Q: What does r²SCAN give for LaNiAl (P21/c)?
A: The unscreened free-carrier plasma energy ħω_p is 2.21 eV, the unscreened plasma energy (minimum over polarisation directions) is 1.89 eV, the position of the lowest plasmon resonance is 12.33 eV, the αs (opaque sample) is 46 %, the daylight transmittance of a 10 nm film is 23 % and the hyperbolic bandwidth is 0.00 eV.